{"formula": "bare monoclinic ZrO2(-111)", "case": "N atom (in C3H10NSi; bonded to H and Si, and to 2 Zr of the surface) of reacted SiMe3(NHSiMe3) (split into C3H9Si (on O) and C3H10NSi (on Zr)), coverage 0.75 per nm²", "xc": "r2SCAN ΔSCF on r2SCAN+rVV10 geometries", "remark": "its lab check passed, but had no case like this; other products may be lower", "binding energy E_b of the nitrogen 1s level with respect to the vacuum level of the surface without adsorbates (calibrated to one measured line) [eV]": 401.88}
{"formula": "pristine (001) facet of C54-type TiSi2", "case": "N atom (in C12H29N3Ta; bonded to 2 C and Ta) of reacted Ta(NtBu)(NEt2)3 (split into C12H29N3Ta (on Si and Ti) and C4H10N (on Si and Ti)), at a coverage of 0.64/nm²", "xc": "RPBE ΔSCF on r2SCAN+rVV10 geometries", "remark": "its lab check passed, but had no case like this; the thin slab distorts; the surface is metastable, as it has a lower form; other products may be lower", "E_B(N 1s) (E_F = 0, calibrated to one experimental line) [eV]": 398.09}
{"formula": "gaseous (N,N'-diisopropylacetamidinato)copper dimer ([Cu(iPr-amd)]2)", "case": "N atom (bonded to 2 C and Cu; one of 4 alike), isolated molecule", "xc": "HSE06 ΔSCF on r2SCAN+rVV10 geometries", "remark": "its lab check passed, but lacked some of these elements", "E_B(N 1s) (E_vac = 0, calibrated to one experimental line) [eV]": 402.96, "N 1s core-level shift with respect to N bound to 3 H atoms in gaseous NH3 [eV]": -2.56}
{"formula": "monoclinic HfO2(010) between TiN(001) electrodes with 3.7 more O per nm²", "case": "N atom (bonded to 5 Ti at 2.08 to 2.19 Å; 2.9 Å from the defect's centre; in the electrode's outer plane) at F on N's site (in the electrode's outer plane) in a stack", "xc": "LAK ΔSCF on r2SCAN geometries", "remark": "atoms' shifts narrowly missed their lab check; one small model of the interface", "E_B(N 1s) relative to E_F, calibrated to one measured peak [eV]": 396.34, "N 1s core-level shift relative to the mean binding energy inside the defect-free electrode [eV]": -0.76}
{"formula": "clean TiN(100)", "case": "surface N atom (bonded to 5 Ti, and to Mo of the adsorbate; level with the adsorbate-free surface's top heavy atom) beside intact adsorbed MoF6, at a coverage of 0.86/nm²", "xc": "RPBE ΔSCF on r2SCAN+rVV10 geometries", "remark": "its lab check passed, but had no case like this", "E_B(N 1s) (E_F = 0, calibrated to one experimental line) [eV]": 397.29, "N 1s BE shift from the substrate signal [eV]": 0.07}
{"formula": "pristine p(2×2)-reconstructed Si(100) with buckled dimers", "case": "N atom (in N2, which has no bond to the surface; bonded to N; one of 2 alike) of reacted N2O (split into N2 (with no bond to the surface) and O (on Si)), at a coverage of 0.85/nm²", "xc": "PBEsol ΔSCF on r2SCAN+rVV10 geometries", "remark": "other products may be lower; less sure, as electrons probably drifted into a level that the hole pulls down; a charge-transfer final state, so the main line may lie higher", "binding energy E_b of the nitrogen 1s level with respect to the vacuum level of the surface without adsorbates (calibrated to one measured line) [eV]": 405.75}
{"formula": "amorphous HfO2 bearing 6.7 OH groups per square nanometer", "case": "N atom (bonded to H, N and C; donating an H bond to O) of intact adsorbed benzotriazole, at a coverage of 0.84/nm²", "xc": "HSE06 ΔSCF on r2SCAN+rVV10 geometries", "remark": "its lab check passed, but had no case like this; one small patch, and a learned potential made the glass", "binding energy E_b of the nitrogen 1s level with respect to the vacuum level of the surface without adsorbates (calibrated to one measured line) [eV]": 405.83}
{"formula": "(0001)-oriented β-Si3N4 with surface concentrations of 6.0 × 10¹⁴ NH2/cm² and 6.0 × 10¹⁴ NH/cm²", "case": "surface N atom (bonded to Si, and to Mo of the adsorbate; accepting an H bond from N; 0.1 Å below the adsorbate-free surface's top heavy atom) beside the adsorbed product of the step N-H* + MoF6 → N-MoF5* + HF, at a coverage of 0.67/nm²", "xc": "r2SCAN ΔSCF on r2SCAN+rVV10 geometries", "remark": "its lab check passed, but had no case like this; the product may have lower forms; less sure, as electrons probably drifted into a level that the hole pulls down", "binding energy E_b of the nitrogen 1s level with respect to the vacuum level of the surface without adsorbates (calibrated to one measured line) [eV]": 400.54, "N 1s BE shift from the substrate signal [eV]": 0.12, "final-state (screening) contribution to the N 1s binding energy shift from the substrate line [eV]": -0.34}
{"formula": "amorphous SiO2 bearing 4.1 OH groups per square nanometer", "case": "N atom (in C9H24HfN3; bonded to 2 C and Hf; accepting an H bond from O) of the adsorbed product of the step O-H* + Hf(NEtMe)4 → O-Hf(NEtMe)3* + HNEtMe, at a coverage of 0.69/nm²", "xc": "r2SCAN ΔSCF on r2SCAN+rVV10 geometries", "remark": "its lab check passed, but had no case like this; one small patch, and a learned potential made the glass; the surface is metastable, as it has a lower form; the product may have lower forms", "binding energy E_b of the nitrogen 1s level with respect to the vacuum level of the surface without adsorbates (calibrated to one measured line) [eV]": 403.67}
{"formula": "amorphous InGaZnO4 bearing 6.9 OH groups per square nanometer", "case": "N atom (bonded to 2 C and Si, and to Ga of the surface) of intact adsorbed SiH(NMe2)3, at a coverage of 0.86/nm²", "xc": "HSE06 ΔSCF on r2SCAN+rVV10 geometries", "remark": "its lab check passed, but had no case like this; one small patch, and a learned potential made the glass; the surface is metastable, as it has a lower form; at best metastable, as a reacted form is lower", "binding energy E_b of the nitrogen 1s level with respect to the vacuum level of the surface without adsorbates (calibrated to one measured line) [eV]": 404.21}
{"formula": "Ru(0001) with a quarter monolayer of atomic oxygen adsorbed at hcp hollows in a (2×2) arrangement", "case": "N atom (in N2; bonded to N) of reacted N2O (split into N2 (on Ru) and O (on Ru)), at a coverage of 0.99/nm²", "xc": "RPBE ΔSCF on r2SCAN+rVV10 geometries", "remark": "other products may be lower", "E_B(N 1s) (E_F = 0, calibrated to one experimental line) [eV]": 398.72}
{"formula": "clean RuAl(110)", "case": "N atom (in H4NSi3; bonded to 3 Si) of reacted trisilylamine (split into H4NSi3 (on Al and Ru) and 5 × H (on Ru)), at a coverage of 1.00/nm²", "xc": "RPBE ΔSCF on r2SCAN+rVV10 geometries", "remark": "its lab check passed, but had no case like this; other products may be lower", "E_B(N 1s) (E_F = 0, calibrated to one experimental line) [eV]": 396.33}
{"formula": "monoclinic ZrO2(010) between TiN(001) electrodes", "case": "N atom (bonded to 5 Ti at 2.06 to 2.15 Å; in the electrode's outer plane) in a stack", "xc": "LAK ΔSCF on r2SCAN geometries", "remark": "atoms' shifts narrowly missed their lab check; one small model of the interface; the stack has a lower, rebuilt form; the stack's own moments are left out", "E_B(N 1s) relative to E_F, calibrated to one measured peak [eV]": 396.52, "XPS binding-energy shift of N 1s referenced to the average line in the electrode's interior [eV]": -0.45}
{"formula": "pristine iridium (111) substrate", "case": "N atom (in C4H10NSi; bonded to 2 C and Si) of reacted SiH3(NEt2) (split into C4H10NSi (on Ir) and 3 × H (on Ir)), at a coverage of 0.98/nm²", "xc": "r2SCAN ΔSCF on r2SCAN+rVV10 geometries", "remark": "its lab check passed, but had no case like this; other products may be lower", "E_B(N 1s) (E_F = 0, calibrated to one experimental line) [eV]": 398.16}
{"formula": "pristine rhodium (111) substrate", "case": "N atom (bonded to 2 C and Zr, and to Rh of the surface; one of 3 alike) of intact adsorbed ZrCp(NMe2)3, at a coverage of 1.01/nm²", "xc": "PBEsol ΔSCF on r2SCAN+rVV10 geometries", "remark": "its lab check passed, but had no case like this", "E_B(N 1s) (E_F = 0, calibrated to one experimental line) [eV]": 398.86}
{"formula": "AlN(10-10), with one OH on each top Al and one H on each top N", "case": "surface N atom (bonded to 4 Al; 2.6 Å below the surface's top heavy atom; one of 6 alike)", "xc": "r2SCAN ΔSCF on r2SCAN+rVV10 geometries", "remark": "its lab check passed, but had no case like this; the surface is metastable, as it has a lower form", "E_B(N 1s) (E_vac = 0, calibrated to one experimental line) [eV]": 401.86, "N 1s BE shift from the substrate signal [eV]": 0.08, "N 1s core-level shift excluding final-state screening, relative to the same line of the substrate [eV]": -0.11, "final-state (screening) contribution to the N 1s binding energy shift from the substrate line [eV]": 0.19}